{"compound": "SrTa2Nb2O6", "space_group": "P4/mmm", "method": "r²SCAN", "dip position in the reflection spectrum [nm]": 410, "reflectivity at the dip wavelength [%]": 32}
{"compound": "Sc3HfRu4", "space_group": "R-3m", "method": "r²SCAN", "dip position in the reflection spectrum [nm]": 700, "reflectivity at the dip wavelength [%]": 31}
{"compound": "antiperovskite Ce3AlN", "method": "r²SCAN", "dip position in the reflection spectrum [nm]": 420, "reflectivity at the dip wavelength [%]": 36}
{"compound": "Ba4Mg3Au", "space_group": "P4/mmm", "method": "r²SCAN", "dip position in the reflection spectrum [nm]": 720, "reflectivity at the dip wavelength [%]": 41}